Calculated properties

PBE run on scandium orthotantalate (No. 109), neutral vacant O site (next to 2 Sc and 1 Ta), 36-atom cell finished: mean outward shift of the defect site's first shell of neighbours = 0.010 Å, largest shift of a host atom = 0.112 Å
PBEsol run on LiSbS2 (No. 15), neutral vacant Sb site, 32-atom cell finished: mean outward shift of the defect site's first shell of neighbours = 0.091 Å, largest shift of a host atom = 0.176 Å
PBEsol run on Li2TaNbO6 (R3), neutral Nb vacancy, 40-atom cell finished: mean outward shift of the defect site's first shell of neighbours = 0.314 Å, largest shift of a host atom = 0.516 Å
PBE run on ordered Al0.75In0.25 (No. 139), neutral In on the Al site (site 1 of 2), 36-atom cell finished: mean outward shift of the defect site's first shell of neighbours = 0.103 Å, largest shift of a host atom = 0.201 Å
PBE run on TaZrCN (No. 156), neutral C on the N site, 36-atom cell finished: mean outward shift of the defect site's first shell of neighbours = -0.007 Å, largest shift of a host atom = 0.024 Å
PBE+D3(BJ) run on SnZrTe4 (No. 10), neutral Sn on the Te site (next to 2 Sn and 1 Zr), 24-atom cell finished: mean outward shift of the defect site's first shell of neighbours = 0.096 Å, largest shift of a host atom = 0.532 Å
PBEsol run on Al3CuNiPt (No. 139), neutral Pt on the Ni site (site 2 of 2), 24-atom cell finished: mean outward shift of the defect site's first shell of neighbours = 0.078 Å, largest shift of a host atom = 0.130 Å
PBEsol run on Co4WNb (No. 216), neutral W on the Co site, 24-atom cell finished: mean outward shift of the defect site's first shell of neighbours = 0.034 Å, largest shift of a host atom = 0.104 Å
PBEsol run on Fe4ScLuO8 (No. 12), neutral vacant Fe site (site 1 of 2), 28-atom cell (remark: not the ground state) finished: mean outward shift of the defect site's first shell of neighbours = 0.224 Å, largest shift of a host atom = 0.391 Å
r2SCAN run on HgMgSeTe (No. 160), neutral Mg on the Te site, 28-atom cell finished: mean outward shift of the defect site's first shell of neighbours = -0.186 Å, largest shift of a host atom = 1.725 Å
r2SCAN run on Al3B5N8 (No. 8), neutral vacant B site (site 4 of 5), 32-atom cell finished: mean outward shift of the defect site's first shell of neighbours = 0.219 Å, largest shift of a host atom = 0.248 Å
PBE run on ordered Ge0.5Si2.5N4 (No. 6), neutral vacant N site (site 7 of 8), 28-atom cell finished: mean outward shift of the defect site's first shell of neighbours = -0.088 Å, largest shift of a host atom = 0.149 Å